First-principles data

Formula & Space group & System & Method & Remark & Theoretical band-gap energy [eV] & measured \\
\hline
rhombohedral VRaF6 & R-3m, no. 166 & - & LAK & - & 0.85 & - \\
orthorhombic B4N3As & Amm2, no. 38 & - & GFN1-xTB (tight binding) & - & 1.49 & - \\
rhombohedral Ga6AsBi5 & R3, no. 146 & lattice fixed to that of Ga6AsSb5 & PBEsol & - & 0.00 & - \\
tetragonal ZnCuCaGe2 & I-4m2, no. 119 & - & BEEF-vdW & - & 0.00 & - \\
rutile-type RuO2 & - & (001)-plane biaxial strain: -3%, cell clamped out of plane & PBEsol & - & 0.00 & unstrained RuO2 (rutile, P42/mnm): band gap 0 eV (metallic, no gap) \\
monoclinic FeAl2Mg2S6 & C2/m, no. 12 & - & HSE06 & doubtful & 2.46 & - \\
cubic Re3Si & Fm-3m, no. 225 & lattice fixed to that of Ti3Si & PBEsol & - & 0.00 & - \\
triclinic ZnCu2SiS3Te & P1, no. 1 & - & GW (G0W0 from PBEsol) & - & 1.23 & - \\
triclinic C5H5BrNO4Re & P-1, no. 2 & at a pressure of 2 GPa & CAM-B3LYP & - & 7.01 & - \\
rhombohedral Ag2ScNaCl6 & R3, no. 146 & at a pressure of 1.5 GPa & HSE06 & - & 4.53 & - \\
cubic HgSe2 & Fm-3m, no. 225 & lattice fixed to that of ZnSe2 & LDA & - & 0.00 & - \\
TeAsCl & P3m1 & - & DD-r2SCANH & - & 1.75 & - \\
monoclinic Pt3Fe5Mn2 & P2/m, no. 10 & - & PBEsol+DMFT & - & 0.00 & - \\
tetragonal ordered NbW0.5Mo0.5 & P4/mmm, no. 123 & - & HSE06 & - & 0.00 & - \\
NaAg2AlF6 & Fm-3m & at 4.5 GPa & PBEsol+D3(BJ) & - & 2.01 & - \\
monoclinic ordered K0.5Rb2.5CuBr2 & C2/m, no. 12 & lattice fixed to that of KRb5Au2Br4 & LDA & - & 1.92 & - \\